First-principles data

formula	symmetry	system	functional	remark	result
electron-attachment-induced cleavage of vapor-phase NiCl2(NH3) into neutral NiCl(NH3) and the atomic chlorine anion	-	-	PBE0-D3(BJ)//ωB97X-D3(BJ)	not checked against measurements	0 K thermochemical threshold energy -0.17 eV
the aqueous cleavage of the Si-N bond of Si(NH2)2F-NH2 (a cluster model of silicon nitride) by HF	-	3 further explicit waters, etchant at 1 mol/L, associative path	PBE0-D3(BJ)/SMD//B3LYP-D4	this method missed its lab check; the change with temperature is unreliable; ωB97M-V's Si-N barriers are far below those from measured etch rates	log10 of the reaction rate per bond in 1/s from the Eyring equation at 80 °C with 1 M etchant 8.4
cubic gallium arsenide	F-43m	fully relaxed (001)[110] shear deformation	HSE06 on r²SCAN geometries	on a coarse k-mesh that may miss the band edges	band gap at the r2SCAN maximum stress 0.00 eV
wurtzite ZnO	P63mc	Cu on Zn's site next to a vacancy of Zn, charge -1, spin 1, about Cs symmetry, nucleus: O with 1 Cu at 1.93 Å and 3 Zn at 1.96 to 2.00 Å, 1.93 Å from the atom with the most spin	HSE06	-	principal component of A(¹⁷O) with the smallest absolute value 1.16 MHz; intermediate-magnitude principal value of the ¹⁷O hyperfine tensor -7.14 MHz; largest-magnitude principal value of the ¹⁷O hyperfine tensor -13.6 MHz; core-polarization contribution to the ¹⁷O isotropic hyperfine coupling constant 6.34 MHz